Calculated properties

The (101) surface of CsFrS (space group P4/nmm) was studied in HSE06, as a correction to r2SCAN+rVV10, where its HSE06-calculated ionization energy (IE) equals 3.11 eV and its depth of the HSE06 conduction band edge below the vacuum level at the most stable surface equals 0.53 eV.